BaClCuO2 [Cmcm] was studied in r²SCAN shifted to the HSE06 gap, where its onset of direct absorption at 1 per μm equals 3.40 eV, its theoretical onset above band gap equals 0.50 eV, its onset of direct absorption at 10 per μm equals 4.28 eV, its direct absorption at 589 nm equals 0.00 per μm and its efficiency of an ideal solar cell 0.5 μm thick by direct absorption equals 1.0 %.
Within r²SCAN shifted to the HSE06 gap, Cs2H2O14P4Si [P-1] is found to have an onset of direct absorption at 1 per μm of 8.27 eV, a theoretical onset above band gap of 1.14 eV, an onset of direct absorption at 10 per μm of 9.32 eV, a direct absorption at 589 nm of 0.00 per μm and an efficiency of an ideal solar cell 0.5 μm thick by direct absorption of 0.0 %.
Within r²SCAN+rVV10 shifted to the HSE06 gap, O3PbTi [C2/m] is found to have an onset of direct absorption at 1 per μm of 3.70 eV, a theoretical onset above band gap of 0.18 eV, an onset of direct absorption at 10 per μm of 3.86 eV, a direct absorption at 589 nm of 0.00 per μm and an efficiency of an ideal solar cell 0.5 μm thick by direct absorption of 0.5 %.
LiCmOSe [P4/nmm] was studied in r²SCAN shifted to the HSE06 gap, where its onset of direct absorption at 1 per μm equals 3.78 eV, its theoretical onset above band gap equals 0.40 eV, its onset of direct absorption at 10 per μm equals 4.16 eV, its direct absorption at 589 nm equals 0.00 per μm and its efficiency of an ideal solar cell 0.5 μm thick by direct absorption equals 0.9 %.
TmMoO4Cl [C2/m] was studied in r²SCAN shifted to the HSE06 gap (remark: 4f levels left out), where its onset of direct absorption at 1 per μm equals 4.36 eV, its theoretical onset above band gap equals 0.63 eV, its onset of direct absorption at 10 per μm equals 5.02 eV, its direct absorption at 589 nm equals 0.00 per μm and its efficiency of an ideal solar cell 0.5 μm thick by direct absorption equals 0.0 %.
AlBi3O11Sb2 [Pc] was studied in r²SCAN shifted to the HSE06 gap with spin–orbit coupling, where its onset of direct absorption at 1 per μm equals 4.03 eV, its theoretical onset above band gap equals 0.11 eV, its onset of direct absorption at 10 per μm equals 4.45 eV, its direct absorption at 589 nm equals 0.00 per μm and its efficiency of an ideal solar cell 0.5 μm thick by direct absorption equals 0.0 %.
Within r²SCAN shifted to the HSE06 gap, H6PtRa [R-3m] is found to have an onset of direct absorption at 1 per μm of 4.26 eV, a theoretical onset above band gap of 0.06 eV, an onset of direct absorption at 10 per μm of 4.39 eV, a direct absorption at 589 nm of 0.00 per μm and an efficiency of an ideal solar cell 0.5 μm thick by direct absorption of 0.0 %.
Within r²SCAN shifted to the HSE06 gap, AuBaF4 [I4/mcm] is found to have an onset of direct absorption at 1 per μm of 3.07 eV, a theoretical onset above band gap of 0.09 eV, an onset of direct absorption at 10 per μm of 3.07 eV, a direct absorption at 589 nm of 0.00 per μm and an efficiency of an ideal solar cell 0.5 μm thick by direct absorption of 0.8 %.
Within r²SCAN+rVV10 shifted to the HSE06 gap, Cl6NbRb [R-3] is found to have an onset of direct absorption at 1 per μm of 3.40 eV, a theoretical onset above band gap of 0.08 eV, an onset of direct absorption at 10 per μm of 3.49 eV, a direct absorption at 589 nm of 0.00 per μm and an efficiency of an ideal solar cell 0.5 μm thick by direct absorption of 1.7 %.
CsNaWS4 [P21/m] was studied in r²SCAN+rVV10 shifted to the HSE06 gap, where its onset of direct absorption at 1 per μm equals 2.95 eV, its theoretical onset above band gap equals 0.29 eV, its onset of direct absorption at 10 per μm equals 3.08 eV, its direct absorption at 589 nm equals 0.00 per μm and its efficiency of an ideal solar cell 0.5 μm thick by direct absorption equals 4.8 %.
Within r²SCAN+U shifted to the HSE06 gap, F2OV [C2] is found to have an onset of direct absorption at 1 per μm of 3.60 eV, a theoretical onset above band gap of 0.65 eV, an onset of direct absorption at 10 per μm of 3.77 eV, a direct absorption at 589 nm of 0.00 per μm and an efficiency of an ideal solar cell 0.5 μm thick by direct absorption of 2.0 %.
CrO6SbTi [P42nm] was studied in r²SCAN+U shifted to the HSE06 gap, where its onset of direct absorption at 1 per μm equals 3.62 eV, its theoretical onset above band gap equals 0.26 eV, its onset of direct absorption at 10 per μm equals 4.28 eV, its direct absorption at 589 nm equals 0.00 per μm and its efficiency of an ideal solar cell 0.5 μm thick by direct absorption equals 0.9 %.